1. Sn2Ge2Se3S, sheet: LDA (remark: doubtful) ionization potential 4.85 eV
2. NaAgO(110) slab [F-43m], film 6.0 angstroms in thickness: GGA-PBE ionization potential 3.97 eV
3. quartz-type germanium dioxide(0001) slab, film 5.7 angstroms in thickness: GGA-PBE ionization potential 8.14 eV
4. In6Se3Te2S [Cm], 2D slab, 2L: PBEsol+D3 (remark: doubtful) ionization potential 5.31 eV
5. HgGeBrCl5, 2D slab: GGA-PBEsol (remark: doubtful) ionization potential 7.15 eV
6. chalcopyrite CuGaS2 [I-42d], (110) surface, 11.3 Å film: GGA-PBEsol ionization potential 5.41 eV
7. CSi3(11-20) slab [P3m1], film 6.8 angstroms in thickness: GGA-PBE ionization potential 4.69 eV
8. Mg2SnS3(010) slab [Immm], film 8.2 angstroms in thickness: r²SCAN ionization potential 4.49 eV
9. HgZnSeTe(11-20) slab [R3m], film 4.2 angstroms in thickness: GGA-PBE ionization potential 5.30 eV
10. 2H-WTe2 [P63/mmc], sheet, 1 layer: vdW-DF-cx ionization potential 4.83 eV
11. molybdenum ditelluride, arsenic-for-tellurium substitution (As_Te) in a sheet, 12.5% As-doped: HSE06 (remark: doubtful) ionization potential 5.27 eV
12. GeBiSbTe4 [C2/m], 2D slab, 1L: r2SCAN+rVV10 ionization potential 5.18 eV
13. In3P2Sb(100) slab [I-4m2], film 4.3 angstroms in thickness: GGA-PBEsol ionization potential 4.75 eV
14. CsCd4P3(11-20) slab [R-3m], film 4.3 angstroms in thickness: r2SCAN+D3(BJ)-ATM ionization potential 3.34 eV
15. Pb3Si5(11-20) slab [R3m], film 4.3 angstroms in thickness: LDA ionization potential 4.60 eV
16. SnGeSeTe(11-20) slab [R3m], film 6.3 angstroms in thickness: r²SCAN ionization potential 4.92 eV
17. In2AlGaP4(010) slab [Cm], film 4.0 angstroms in thickness: PBE0@PBE ionization potential 6.40 eV
18. GeSi2C2Sn [P3m1], (11-20) surface, 3.5 Å film: r2SCAN+D3(BJ)-ATM ionization potential 4.87 eV
19. SnSi5 [P3m1], (11-20) surface, 7.9 Å film, hydrogen-capped: HSEsol ionization potential 5.12 eV
20. WMoS2Se2, sheet: r2SCAN+rVV10 (remark: doubtful) ionization potential 6.13 eV
21. BaAgAs [P63/mmc], (11-20) surface, 9.0 Å film: r²SCAN ionization potential 3.42 eV
22. KAlTe2(101) slab [I4/mcm], film 5.3 angstroms in thickness: GGA-PBEsol ionization potential 4.55 eV
23. hexagonal-diamond Ge [P63/mmc], (10-11) surface, 7.7 Å film, hydrogen-capped: LDA ionization potential 4.61 eV
24. MgZnTe2(11-20) slab [R3m], film 4.4 angstroms in thickness: GGA-PBEsol ionization potential 5.68 eV